Formula  Symmetry  System  Theory  Calculated energy gap [eV]
WPt3  Pmmn, orthorhombic  (100) surface, 4.5-Å-thick slab  DFT-HSE06  0.00